{"formula": "HfTiAg", "sg": "P4/nmm", "xc": "optB88-vdW", "energy of formation [eV per atom]": -0.1}
{"formula": "tetragonal Al₂CO", "sg": "P-4m2", "xc": "LC-ωPBE", "theoretical band gap [eV]": 7.0}
{"formula": "tetragonal InGa₂Al₂N₅", "sg": "I-4m2", "xc": "PET-OMat-S (machine-learned potential)", "elastic constant C44 [GPa]": 128.8, "Poisson's ratio (Hill average)": 0.259, "Vickers hardness (empirical estimate) [GPa]": 14.22, "longitudinal speed of sound in a polycrystal [km/s]": 7.462, "transverse speed of sound in a polycrystal [km/s]": 4.253, "elastic Debye temperature [K]": 613.6}
{"formula": "hexagonal LiCaCO₃F", "sg": "P-6m2", "xc": "r2SCAN", "mean electron mass [electron masses]": 0.73}
{"formula": "orthorhombic YAu₄In", "sg": "Cmmm", "xc": "HSE03", "volume [Å³ per atom]": 20}
{"formula": "orthorhombic FeCoB₂", "sg": "Imm2", "xc": "MACE-MPA-0 (machine-learned potential)", "shear modulus (Hill average) [GPa]": 106.3, "Young's modulus (Hill average) [GPa]": 273.0, "Poisson's ratio (Hill average)": 0.284, "longitudinal speed of sound in a polycrystal [km/s]": 7.241, "transverse speed of sound in a polycrystal [km/s]": 3.975, "elastic Debye temperature [K]": 648.6}
{"formula": "trigonal Mg₂NiO₃", "sg": "P-3m1", "xc": "LDA", "largest spin moment on one atom [μB]": 1.512}
{"formula": "rhombohedral SnGeSi₆", "sg": "R3m", "xc": "PBEsol", "remark": "without LO-TO splitting", "top optical phonon [cm⁻¹]": 474}
{"formula": "tetragonal Sc₂GaAlN₄", "sg": "P4/mmm", "case": "at 4.5 GPa", "xc": "PET-OMAD-S+D3(BJ) (machine-learned potential)", "volume [Å³ per atom]": 10}
{"formula": "WC-type MoP", "xc": "SCAN+rVV10", "density of states within about 0.4 eV of the Fermi level [states/eV per atom]": 0.376}
{"formula": "tetragonal Lu₃Ni₂O₆", "sg": "I4/mmm", "case": "in the La₃Ni₂O₆ lattice", "xc": "r2SCAN", "density of states within about 0.4 eV of the Fermi level [states/eV per atom]": 0.293}
{"formula": "tetragonal AgZnGa₆", "sg": "P4/mmm", "case": "in the MgZnGa₆ lattice", "xc": "HSE06", "density of states within about 0.2 eV of the Fermi level [states/eV per atom]": 0.312}
{"formula": "cubic BaLu₂O₄", "sg": "Fd-3m", "xc": "r2SCAN", "lowest optical phonon at the zone centre (negative if imaginary) [cm⁻¹]": 85.36, "mean electronic relative permittivity": 3.778, "long-wavelength refractive index (mean over directions)": 1.944, "birefringence (extraordinary less ordinary index)": 0.000}
{"formula": "orthorhombic MgPd₂Ga", "sg": "Cmcm", "xc": "AM05", "energy of formation [eV per atom]": -0.7}
{"formula": "InGa2Te2Se", "sg": "Cm", "case": "+1.5% biaxial strain in the (001) plane", "xc": "HSE06+D3(BJ)", "theoretical band gap [eV]": 1.5}
{"formula": "Sc3AlN", "sg": "Pm-3m", "xc": "PBEsol", "bulk modulus [GPa]": 117}
{"formula": "monoclinic TiSiN₂O", "sg": "Cc", "xc": "PET-OMAD-S (machine-learned potential)", "remark": "without LO-TO splitting", "top optical phonon [cm⁻¹]": 940}
{"formula": "monoclinic Ti₄MoWAl₆", "sg": "C2/m", "case": "+0.8% [010] uniaxial strain", "xc": "r2SCAN", "longest distance from W to its first shell of neighbours [Å]": 2.935, "mean transverse strain [%]": -0.263}
{"formula": "monoclinic Cs₂SrSn₂Se₃S", "sg": "Cm", "xc": "HSE06", "theoretical band gap [eV]": 1.3}
{"formula": "Cu3AlGa2S6", "sg": "C2/m", "xc": "RS-DDH", "theoretical band gap [eV]": 1.9}
{"formula": "orthorhombic ScInO₃", "sg": "Pna2₁", "xc": "mBEEF", "remark": "doubtful", "hole mass (harmonic mean over directions) [m_e]": 2.416}
{"formula": "GaGeSb", "sg": "P-3m1", "xc": "LDA", "density of states within about 0.2 eV of the Fermi level [states/eV per atom]": 0.076}
{"formula": "tetragonal MoNi₆Zn", "sg": "P4/mmm", "case": "in the MoPd₆Zn lattice", "xc": "MACE-MPA-0 (machine-learned potential)", "remark": "without LO-TO splitting", "top optical phonon [cm⁻¹]": 175}
{"formula": "Hf3Te2", "sg": "I4/mmm", "xc": "SCAN+rVV10", "volume [Å³ per atom]": 25}
{"formula": "Sn3SeTe2", "sg": "P-3m1", "xc": "PBEsol", "elastic constant C44 [GPa]": 51.36, "Poisson's ratio (Hill average)": 0.242, "longitudinal speed of sound in a polycrystal [km/s]": 3.758, "transverse speed of sound in a polycrystal [km/s]": 2.192, "elastic Debye temperature [K]": 234.7}
{"formula": "tetragonal Zn₅In₂S₈", "sg": "I-4m2", "xc": "r2SCAN+D3(BJ)-ATM", "mean electronic relative permittivity": 5.566, "long-wavelength refractive index (mean over directions)": 2.359, "birefringence (extraordinary less ordinary index)": 0.005}
{"formula": "cubic ScNbCo₄", "sg": "F-43m", "case": "+1% biaxial strain parallel to (110)", "xc": "SCAN", "density of states within about 0.2 eV of the Fermi level [states/eV per atom]": 1.258}
{"formula": "SnPtGe", "sg": "F-43m", "xc": "PBEsol", "elastic Debye temperature [K]": 159.5}
{"formula": "rhombohedral CdHfN₂", "sg": "R-3m", "xc": "RPA@r2SCAN", "energy of formation [eV per atom]": -0.9}
{"formula": "tetragonal TiAl₂Si", "sg": "I4/mmm", "xc": "TM", "density of states within about 0.2 eV of the Fermi level [states/eV per atom]": 0.443, "mean Fermi velocity [10⁵ m/s]": 3.869, "Drude plasma energy (mean over directions) [eV]": 3.747, "Drude plasma energy (in the basal plane) [eV]": 3.684, "Drude plasma energy (along c) [eV]": 3.871, "resistivity times mean free path, ρλ (mean over directions) [10⁻¹⁶ Ω m²]": 15.28}
{"formula": "cubic NbCd₃", "sg": "Pm-3m", "xc": "r2SCAN", "electron-phonon coupling constant λ": 0.157, "electrons' mean free path at 300 K [nm]": 13.85}
{"formula": "hexagonal Nb₆As₅P", "sg": "P-62m", "case": "in the Mo₆As₅P lattice", "xc": "MACE-MPA-0 (machine-learned potential)", "lowest optical phonon at the zone centre (negative if imaginary) [cm⁻¹]": 129.2}